{"compound": "BCs3O3", "space_group": "P63/m", "method": "DFT-LDA", "average electron effective mass [m₀]": 0.77}
{"compound": "CoCrCu2O4", "space_group": "C2/m", "method": "r²SCAN", "volume per atom [Å3/atom]": 10.3}